- Fe2CoPd3 (Cmmm, #65): DFT-r2SCAN Drude plasma frequency 6.02 eV, root mean square (RMS) electron velocity on the Fermi surface 5.61 ×10⁵ m/s, λ × ρ0 10.7 ×10⁻¹⁶ Ω m², smallest intraband plasma frequency 5.76 eV, highest plasma frequency ωp in any direction 6.44 eV, ρλ along the most favorable axis 9.38 ×10⁻¹⁶ Ω m²
- LaScZn2Ga2 (P-3m1, #164): DFT-r2SCAN Drude plasma frequency 3.63 eV, root mean square (RMS) electron velocity on the Fermi surface 4.21 ×10⁵ m/s, λ × ρ0 17.9 ×10⁻¹⁶ Ω m², smallest intraband plasma frequency 2.09 eV, highest plasma frequency ωp in any direction 4.19 eV, ρλ along the most favorable axis 14.1 ×10⁻¹⁶ Ω m²
- Co2Zr3B2N3 (I4/mmm, #139): DFT-r2SCAN Drude plasma frequency 3.74 eV, root mean square (RMS) electron velocity on the Fermi surface 3.65 ×10⁵ m/s, λ × ρ0 14.6 ×10⁻¹⁶ Ω m², smallest intraband plasma frequency 2.49 eV, highest plasma frequency ωp in any direction 4.23 eV, ρλ along the most favorable axis 11.8 ×10⁻¹⁶ Ω m²
- Eu2AgGa7 (P-4m2, #115): DFT-r2SCAN Drude plasma frequency 3.54 eV, root mean square (RMS) electron velocity on the Fermi surface 5.30 ×10⁵ m/s, λ × ρ0 22.0 ×10⁻¹⁶ Ω m², smallest intraband plasma frequency 2.46 eV, highest plasma frequency ωp in any direction 3.97 eV, ρλ along the most favorable axis 18.1 ×10⁻¹⁶ Ω m²
- Ca5Sn3 (I4/mcm, #140): DFT-r2SCAN Drude plasma frequency 2.12 eV, root mean square (RMS) electron velocity on the Fermi surface 2.74 ×10⁵ m/s, λ × ρ0 42.9 ×10⁻¹⁶ Ω m², smallest intraband plasma frequency 1.19 eV, highest plasma frequency ωp in any direction 3.26 eV, ρλ along the most favorable axis 25.4 ×10⁻¹⁶ Ω m²
- K3Mn2Br8 (R-3m): r²SCAN+U+rVV10 Drude plasma frequency 1.10 eV, root mean square (RMS) electron velocity on the Fermi surface 1.51 ×10⁵ m/s, λ × ρ0 71.3 ×10⁻¹⁶ Ω m², smallest intraband plasma frequency 0.13 eV, highest plasma frequency ωp in any direction 1.34 eV, ρλ along the most favorable axis 47.9 ×10⁻¹⁶ Ω m²
- V2PdPt9 (P4/mmm, #123): DFT-r2SCAN Drude plasma frequency 4.13 eV, root mean square (RMS) electron velocity on the Fermi surface 3.22 ×10⁵ m/s, λ × ρ0 10.1 ×10⁻¹⁶ Ω m², smallest intraband plasma frequency 2.37 eV, highest plasma frequency ωp in any direction 4.77 eV, ρλ along the most favorable axis 7.80 ×10⁻¹⁶ Ω m²
- HfZrPd2Au2In2 (P-4m2): DFT-r2SCAN Drude plasma frequency 4.97 eV, root mean square (RMS) electron velocity on the Fermi surface 6.68 ×10⁵ m/s, λ × ρ0 13.8 ×10⁻¹⁶ Ω m², smallest intraband plasma frequency 4.96 eV, highest plasma frequency ωp in any direction 4.99 eV, ρλ along the most favorable axis 13.8 ×10⁻¹⁶ Ω m²
- TiTa14Ru (Cmmm): DFT-r2SCAN Drude plasma frequency 5.44 eV, root mean square (RMS) electron velocity on the Fermi surface 4.29 ×10⁵ m/s, λ × ρ0 7.75 ×10⁻¹⁶ Ω m², smallest intraband plasma frequency 4.65 eV, highest plasma frequency ωp in any direction 6.57 eV, ρλ along the most favorable axis 5.40 ×10⁻¹⁶ Ω m²
- YAgIn5 (P4/mmm, #123): DFT-r2SCAN Drude plasma frequency 5.82 eV, root mean square (RMS) electron velocity on the Fermi surface 9.04 ×10⁵ m/s, λ × ρ0 14.1 ×10⁻¹⁶ Ω m², smallest intraband plasma frequency 4.87 eV, highest plasma frequency ωp in any direction 6.23 eV, ρλ along the most favorable axis 12.6 ×10⁻¹⁶ Ω m²
- La8Ir5Pt (I-4): DFT-r2SCAN Drude plasma frequency 2.68 eV, root mean square (RMS) electron velocity on the Fermi surface 4.12 ×10⁵ m/s, λ × ρ0 29.7 ×10⁻¹⁶ Ω m², smallest intraband plasma frequency 2.62 eV, highest plasma frequency ωp in any direction 2.71 eV, ρλ along the most favorable axis 29.1 ×10⁻¹⁶ Ω m²
- Hf2NbMn8Al (P3m1): DFT-r2SCAN Drude plasma frequency 1.18 eV, root mean square (RMS) electron velocity on the Fermi surface 1.04 ×10⁵ m/s, λ × ρ0 42.2 ×10⁻¹⁶ Ω m², smallest intraband plasma frequency 0.90 eV, highest plasma frequency ωp in any direction 1.59 eV, ρλ along the most favorable axis 27.4 ×10⁻¹⁶ Ω m²
- Pd7AgGe2 (I4/mmm, #139): DFT-r2SCAN Drude plasma frequency 4.47 eV, root mean square (RMS) electron velocity on the Fermi surface 6.25 ×10⁵ m/s, λ × ρ0 16.5 ×10⁻¹⁶ Ω m², smallest intraband plasma frequency 4.36 eV, highest plasma frequency ωp in any direction 4.53 eV, ρλ along the most favorable axis 15.3 ×10⁻¹⁶ Ω m²
- La8ZnIn2 (C2/m): DFT-r2SCAN Drude plasma frequency 2.17 eV, root mean square (RMS) electron velocity on the Fermi surface 2.37 ×10⁵ m/s, λ × ρ0 26.8 ×10⁻¹⁶ Ω m², smallest intraband plasma frequency 1.94 eV, highest plasma frequency ωp in any direction 2.54 eV, ρλ along the most favorable axis 20.2 ×10⁻¹⁶ Ω m²
- La3Rh3Zn (Cmcm, #63): DFT-r2SCAN Drude plasma frequency 2.47 eV, root mean square (RMS) electron velocity on the Fermi surface 2.92 ×10⁵ m/s, λ × ρ0 25.4 ×10⁻¹⁶ Ω m², smallest intraband plasma frequency 1.94 eV, highest plasma frequency ωp in any direction 3.11 eV, ρλ along the most favorable axis 17.1 ×10⁻¹⁶ Ω m²
- NdRh3B2 (P6/mmm, #191): DFT-r2SCAN Drude plasma frequency 4.81 eV, root mean square (RMS) electron velocity on the Fermi surface 5.06 ×10⁵ m/s, λ × ρ0 11.9 ×10⁻¹⁶ Ω m², smallest intraband plasma frequency 3.18 eV, highest plasma frequency ωp in any direction 7.00 eV, ρλ along the most favorable axis 5.91 ×10⁻¹⁶ Ω m²
- Cu2In2Sn (C2/c): DFT-r2SCAN Drude plasma frequency 5.61 eV, root mean square (RMS) electron velocity on the Fermi surface 8.89 ×10⁵ m/s, λ × ρ0 14.8 ×10⁻¹⁶ Ω m², smallest intraband plasma frequency 4.95 eV, highest plasma frequency ωp in any direction 6.00 eV, ρλ along the most favorable axis 13.5 ×10⁻¹⁶ Ω m²
- SrCa3Ni (Pmn21, #31): r²SCAN+rVV10 Drude plasma frequency 2.11 eV, root mean square (RMS) electron velocity on the Fermi surface 3.23 ×10⁵ m/s, λ × ρ0 38.5 ×10⁻¹⁶ Ω m², smallest intraband plasma frequency 1.86 eV, highest plasma frequency ωp in any direction 2.27 eV, ρλ along the most favorable axis 35.2 ×10⁻¹⁶ Ω m²
- LaScGaAl (F-43m): DFT-r2SCAN Drude plasma frequency 3.95 eV, root mean square (RMS) electron velocity on the Fermi surface 5.81 ×10⁵ m/s, λ × ρ0 19.9 ×10⁻¹⁶ Ω m²
- ordered ZnIn0.5Ga4.5 (P6/mmm, #191): DFT-r2SCAN Drude plasma frequency 7.80 eV, root mean square (RMS) electron velocity on the Fermi surface 11.7 ×10⁵ m/s, λ × ρ0 9.78 ×10⁻¹⁶ Ω m², smallest intraband plasma frequency 7.78 eV, highest plasma frequency ωp in any direction 7.84 eV, ρλ along the most favorable axis 9.57 ×10⁻¹⁶ Ω m²
- Sr2Pd3As5 (Ibam): DFT-r2SCAN Drude plasma frequency 2.70 eV, root mean square (RMS) electron velocity on the Fermi surface 3.60 ×10⁵ m/s, λ × ρ0 27.0 ×10⁻¹⁶ Ω m², smallest intraband plasma frequency 1.95 eV, highest plasma frequency ωp in any direction 3.52 eV, ρλ along the most favorable axis 16.8 ×10⁻¹⁶ Ω m²
- Y3NiPt2 (P21/m): DFT-r2SCAN Drude plasma frequency 3.17 eV, root mean square (RMS) electron velocity on the Fermi surface 3.55 ×10⁵ m/s, λ × ρ0 18.6 ×10⁻¹⁶ Ω m², smallest intraband plasma frequency 2.64 eV, highest plasma frequency ωp in any direction 3.68 eV, ρλ along the most favorable axis 14.5 ×10⁻¹⁶ Ω m²
- Ce5Mn2B6 (R-3m, #166): DFT-r2SCAN Drude plasma frequency 1.07 eV, root mean square (RMS) electron velocity on the Fermi surface 0.89 ×10⁵ m/s, λ × ρ0 50.1 ×10⁻¹⁶ Ω m², smallest intraband plasma frequency 0.95 eV, highest plasma frequency ωp in any direction 1.29 eV, ρλ along the most favorable axis 47.7 ×10⁻¹⁶ Ω m²
- Ba2AuIn (P4/mmm, #123): DFT-r2SCAN Drude plasma frequency 3.79 eV, root mean square (RMS) electron velocity on the Fermi surface 6.03 ×10⁵ m/s, λ × ρ0 22.1 ×10⁻¹⁶ Ω m², smallest intraband plasma frequency 3.69 eV, highest plasma frequency ωp in any direction 3.99 eV, ρλ along the most favorable axis 19.6 ×10⁻¹⁶ Ω m²
- Ag3FePd3O8 (C2/m): r²SCAN+U Drude plasma frequency 0.77 eV, root mean square (RMS) electron velocity on the Fermi surface 1.05 ×10⁵ m/s, λ × ρ0 96.0 ×10⁻¹⁶ Ω m², smallest intraband plasma frequency 0.27 eV, highest plasma frequency ωp in any direction 0.96 eV, ρλ along the most favorable axis 62.5 ×10⁻¹⁶ Ω m²
- BaAgZn2 (Cmcm, #63): DFT-r2SCAN Drude plasma frequency 3.96 eV, root mean square (RMS) electron velocity on the Fermi surface 5.43 ×10⁵ m/s, λ × ρ0 19.1 ×10⁻¹⁶ Ω m², smallest intraband plasma frequency 2.65 eV, highest plasma frequency ωp in any direction 4.65 eV, ρλ along the most favorable axis 13.6 ×10⁻¹⁶ Ω m²
- AgCoSe4 (P2/m, #10): DFT-r2SCAN Drude plasma frequency 1.52 eV, root mean square (RMS) electron velocity on the Fermi surface 2.97 ×10⁵ m/s, λ × ρ0 67.6 ×10⁻¹⁶ Ω m², smallest intraband plasma frequency 0.74 eV, highest plasma frequency ωp in any direction 1.84 eV, ρλ along the most favorable axis 47.4 ×10⁻¹⁶ Ω m²
- Sr6IrAu2 (Pnnm, #58): DFT-r2SCAN Drude plasma frequency 1.91 eV, root mean square (RMS) electron velocity on the Fermi surface 3.17 ×10⁵ m/s, λ × ρ0 46.3 ×10⁻¹⁶ Ω m², smallest intraband plasma frequency 1.71 eV, highest plasma frequency ωp in any direction 2.11 eV, ρλ along the most favorable axis 39.3 ×10⁻¹⁶ Ω m²
- LaMg2InSn (I4mm): DFT-r2SCAN Drude plasma frequency 3.48 eV, root mean square (RMS) electron velocity on the Fermi surface 4.14 ×10⁵ m/s, λ × ρ0 18.9 ×10⁻¹⁶ Ω m², smallest intraband plasma frequency 3.06 eV, highest plasma frequency ωp in any direction 4.21 eV, ρλ along the most favorable axis 12.3 ×10⁻¹⁶ Ω m²
- U2VS6 (P21/c, #14): DFT-r2SCAN Drude plasma frequency 0.57 eV, root mean square (RMS) electron velocity on the Fermi surface 0.77 ×10⁵ m/s, λ × ρ0 127 ×10⁻¹⁶ Ω m², smallest intraband plasma frequency 0.36 eV, highest plasma frequency ωp in any direction 0.66 eV, ρλ along the most favorable axis 97.8 ×10⁻¹⁶ Ω m²
- La2Au2Al3 (C2/m, #12): DFT-r2SCAN Drude plasma frequency 3.49 eV, root mean square (RMS) electron velocity on the Fermi surface 4.17 ×10⁵ m/s, λ × ρ0 18.2 ×10⁻¹⁶ Ω m², smallest intraband plasma frequency 3.20 eV, highest plasma frequency ωp in any direction 3.99 eV, ρλ along the most favorable axis 14.3 ×10⁻¹⁶ Ω m²
- VMoPd4 (P4/mmm, #123): DFT-r2SCAN Drude plasma frequency 4.69 eV, root mean square (RMS) electron velocity on the Fermi surface 4.51 ×10⁵ m/s, λ × ρ0 11.2 ×10⁻¹⁶ Ω m², smallest intraband plasma frequency 2.81 eV, highest plasma frequency ωp in any direction 5.39 eV, ρλ along the most favorable axis 8.62 ×10⁻¹⁶ Ω m²